Calculated properties

Formula; System; Theory; Remark; Result
amorphous InGaZnO4 (cooled at 3 K/ps); Ga atom (bonded to 4 O at 1.80 to 1.92 Å), defect-free, quenched sample 7; r2SCAN; "such values missed their lab check; a learned potential made the glass"; "C_Q (e²qQ/h) of ⁷¹Ga 20.3 MHz; asymmetry ηQ of the quadrupole coupling tensor 0.56"
alpha-quartz silica; osmium substituting for silicon (OsSi), charge +1, spin 1/2, about C2 symmetry, nucleus: O with 2 Si at 1.60 to 1.63 Å, 3.47 Å from the atom with the most spin, mean of 2 alike; DD-PBE0 on HSE06 geometries; -; "isotropic part of the ¹⁷O hyperfine tensor -0.54 MHz; electron–nuclear dipolar coupling constant T for ¹⁷O (A∥ = A_iso + 2T) -0.38 MHz; ¹⁷O quadrupolar coupling constant CQ -5.45 MHz; atomic spin population (Voronoi partitioning) 0.001 electrons"
monoclinic hafnium oxide; nitrogen substituting for oxygen (NO), at the O site with 3 Hf neighbors (average distance 2.08 Å), spin moment 0 μB in the +3 charge state and 1 μB in the +2 charge state, with the +2 charge state in a metastable structure; DD-r2SCAN; "one charge is never the lowest (negative U); a lower electronic state was found; one vibration describes it poorly; such values missed their lab check"; "mean number of phonons emitted (Huang–Rhys factor) on relaxing in charge state +3 from the charge +2 geometry 31; energy of the effective phonon mode at charge +3, 1D configuration coordinate for the +3/+2 transition 62 meV; mean number of phonons emitted (Huang–Rhys factor) on relaxing in charge state +2 from the charge +3 geometry 130; energy of the effective phonon mode at charge +2, 1D configuration coordinate for the +3/+2 transition 32 meV"
clean Mo(110); "reaction [C4H9S]* + MoCp2H2 → H* + [C4H9S]MoH(C5H5)2* (MoCp2H2 = bis(cyclopentadienyl)dihydridomolybdenum) at a full inhibitor layer of butanethiol (bound by BuSH → C4H9S* + ½ H2; 5.9 per nm²), less one molecule per cell,, slab cell with a surface area of 1.54 nm²"; rev-vdW-DF2//r2SCAN+rVV10; "not checked against measurements; the top may be a constrained point on the way into the layer"; energy of the transition state with respect to the separated reactants 0.59 eV